Computed values

With r²SCAN ΔSCF on r²SCAN+rVV10 geometries, we obtain for an O atom (in HOZn; bonded to H and Zn, and to Zn of the surface; accepting an H bond from O) of the adsorbed product of the step O-ZnEt* + H2O → O-Zn(OH)* + C2H6 (earlier: ZnEt2 binds at O-H and loses Et as C2H6) on hydroxylated wz-ZnO(0001) (5.6 μ-OH nm⁻²) (coverage 0.92 per nm²) (remark: its lab check passed, but had no case like this; the slab has an unscreened polarization field; the product may have lower forms) a relaxation contribution to the O 1s chemical shift with respect to the substrate peak of 1.10 eV.

With ωB97M-V//ωB97X-D3(BJ), we obtain for the gas-phase dissociation Ru(EtCp)(dmpd)⁺ → Ru(EtCp)⁺ + dmpd (dmpd: 2,4-dimethylpentadienyl) (remark: not checked against measurements) a reaction energy for dissociation at 0 K of 4.15 eV.

Calculations on an AbC AcB-stacked antiparallel heterobilayer of PtS2 on HfS2 (sites lettered from the bottom, anions in capitals, strained to a common lattice) with HSE06-D3(BJ) on r²SCAN+rVV10 geometries (remark: not checked against measurements) yield a potential step ΔV (upper minus lower vacuum) of -40.5 mV.

Calculations on the reaction Pt(MeCp)Me3 → Pt(MeCp)Me2* + Me* (dissociative adsorption) on bare Ru(0001) (1.01 nm² cell) with r²SCAN+rVV10 (remark: not checked against measurements; the path was followed in a higher electronic state) yield a reaction energy from separated reactants to product of -1.20 eV.

With r2SCAN meta-GGA, we obtain for an O atom (bonded to 2 Ga and 1 Zn; 2.77 Å from the defect) at an O vacancy holding one H (charge +1; as H on metal; the missing O was bonded to 2 Ga and 2 Zn; nearest metals Ga at 1.9 Å, Zn at 2.0 Å, Zn at 2.3 Å, Ga at 2.4 Å and Ga at 3.2 Å) in amorphous Ga-Zn oxide (Ga:Zn = 5:1) (remark: such values missed their lab check; a learned potential made the glass) a ¹⁷O quadrupolar coupling constant C_Q of 5.76 MHz and a quadrupole asymmetry parameter η of 0.51.

Calculations on gaseous IrI4 (name: iridium tetraiodide) with ωB97M-V//ωB97X-D3(BJ) (remark: not checked against measurements; a ground state's spin is unsure; probably a little low, as the bonds to iodine come out too short) yield a VDE of the anion of 4.45 eV.

Calculations on the first intermediate in the aqueous cleavage of the Si-Si bond of Si(SiH3)2(OH)-SiH3 (a cluster model of silicon) by HF (1 further explicit water, etchant at 1 mol/L, associative path; at this point: adduct) with B3LYP-D4/C-PCM yield a Si-Si bond distance (bond to the leaving group) of 2.436 angstrom, a new Si–F bond length of 1.758 angstrom and an angle between the newly formed bond and the leaving-group bond of 169 degrees.

Calculations on the gas-phase dissociative electron attachment e⁻ + Ta(NtBu)F → TaF + NtBu⁻ with r²SCAN-D4//ωB97X-D3(BJ) (remark: not checked against measurements) yield a minimum energy thermochemically required for the reaction at 0 K of 5.81 eV.

Calculations on the N–Ne pair (neutral atoms, isolated) (lowest electronic state found, relative to the separate atoms) with scalar-relativistic ωB97M-V (remark: not checked against measurements) yield an interatomic potential at 1.3 Å of 5.706 eV, an interatomic potential at 1.4 Å of 4.615 eV, an interatomic potential at 1.5 Å of 3.910 eV, an interatomic potential at 1.6 Å of 2.787 eV, an interatomic potential at 1.8 Å of 1.294 eV and an interatomic potential at 2 Å of 0.585 eV.

With HSE06 (partly with r²SCAN force constants) + T-matrix and Boltzmann transport, we obtain for Co on C's site in 4H-SiC (P63mc) (4H polytype, quasi-cubic (k) C site, charge -1, Co relaxed off the site, like an interstitial beside a vacancy, no free-carrier scattering, averaged over directions) (remark: the same calculation in r2SCAN missed its lab check on dopants that give free carriers; the defect's scattering is probably a little low; from a small supercell, whose images affect the defect strongly) a lattice thermal conductivity at 300 K for a defect concentration of 1 × 10¹⁷ cm⁻³ of 468 W m⁻¹ K⁻¹, a lattice thermal conductivity at 300 K for a defect concentration of 1 × 10¹⁸ cm⁻³ of 441 W m⁻¹ K⁻¹, a phononic thermal conductivity at 300 K with 1 × 10¹⁹ defects per cubic centimetre of 324 W m⁻¹ K⁻¹ and a lattice thermal conductivity κ_L (300 K, 1e20 defects/cm³) of 154 W m⁻¹ K⁻¹.

Calculations on the reaction O-Hf(NEtMe)3* + HCOOH → O-Hf(NEtMe)2(O2CH)* + HNEtMe (co-reactant's ligand exchange; following O-H* + Hf(NEtMe)4 → O-Hf(NEtMe)3* + HNEtMe; the grafted Hf is bonded to one O and one OH of the surface) on alpha-cristobalite SiO2 (101) surface, single silanol coverage 4.9 /nm² (1.63 nm² cell) with RPBE//r²SCAN+rVV10 (remark: r2SCAN+rVV10 missed its lab check on barriers; a higher saddle may lie on the way; a lower path may exist; includes a rearrangement after desorption; the saddle may be that of another motion) yield an overall barrier height, largest energy difference between any state and a later, higher one, counting desorption of 0.40 eV.

Calculations on the etch step (*Si)(*SiH)2SiH + HF(g) → (*Si)(*SiH)SiHF + *SiH2 (HF breaking the Si-Si chain bond) on (110) surface of silicon with every outermost atom terminated by a single hydrogen atom (1.25 nm² cell) with r²SCAN+rVV10 yield a change in surface-normal dipole per cell at the TS vs. the pre-reaction surface (outward positive) of -0.16 e Å, a charge q on the reacting F at the TS geometry by Hirshfeld partitioning of -0.16 e, a charge q on the reacting H at the TS geometry by Hirshfeld partitioning of 0.04 e and a change in outward dipole moment per cell from the initial surface to the adsorbed products of -0.08 e Å.